Computed values

Within DFT (PBEsol), Rb2Mg5Sn3 [I4/mmm] is found to have a ρ of 3.648 g/cm3, a nearest-neighbor distance averaged over all atoms of 3.105 Å, a lattice constant a of 4.992 Å, a c-axis length of 23.70 Å and a ⟨d_NN⟩ (Rb site, 9-fold coordination) of 3.816 Å.
Within DFT (PBEsol), NbZrN2 [P-6m2] is found to have a ρ of 7.970 g/cm3, a nearest-neighbor distance averaged over all atoms of 2.215 Å, a lattice constant a of 3.042 Å, a c-axis length of 5.517 Å and a ⟨d_NN⟩ (Nb site, 6-fold coordination) of 2.197 Å.
CaLaAlO4 [I4mm] was studied in DFT (PBE), where its ρ equals 5.214 g/cm3, its nearest-neighbor distance averaged over all atoms equals 2.063 Å, its lattice constant a equals 3.732 Å, its c-axis length equals 12.35 Å and its ⟨d_NN⟩ (Al site, 6-fold coordination) equals 1.935 Å.
Zr2NTe [Pmm2] was studied in DFT (PBE), where its ρ equals 7.332 g/cm3, its nearest-neighbor distance averaged over all atoms equals 2.527 Å, its lattice constant a equals 3.276 Å, its b equals 3.426 Å, its c-axis length equals 6.539 Å and its avg. 1NN shell distance (Zr site) equals 2.440 Å.
In experiments on SrZrO3 (I4/mcm), the density is 5.3 g/cm³ (tetragonal perovskite, 1173 K, theoretical density) and a = 5.85, c = 8.295 Å (tetragonal, high-temperature form, above 900 C). Within DFT (PBE), tetragonal perovskite SrZrO3 is found to have a ρ of 5.303 g/cm3, a nearest-neighbor distance averaged over all atoms of 2.210 Å, a lattice constant a of 5.815 Å, a c-axis length of 8.403 Å and a minimum nearest-neighbour distance for Zr of 2.101 Å.
Within DFT (r2SCAN), Sc2O2Te [I4/mmm] is found to have a ρ of 5.076 g/cm3, a nearest-neighbor distance averaged over all atoms of 2.339 Å, a lattice constant a of 3.720 Å, a c-axis length of 11.79 Å and a ⟨d_NN⟩ (Sc site, 4-fold coordination) of 2.102 Å.
SiGe3O8 [Pmm2] was studied in DFT (PBE), where its ρ equals 5.614 g/cm3, its nearest-neighbor distance averaged over all atoms equals 1.842 Å, its lattice constant a equals 6.234 Å, its b equals 6.239 Å and its c-axis length equals 5.688 Å.
LaLuV2O8 [I-4m2] was studied in DFT (PBEsol), where its ρ equals 5.508 g/cm3, its nearest-neighbor distance averaged over all atoms equals 1.817 Å, its lattice constant a equals 7.202 Å, its c-axis length equals 6.320 Å and its ⟨d_NN⟩ (Lu site, 8-fold coordination) equals 2.340 Å.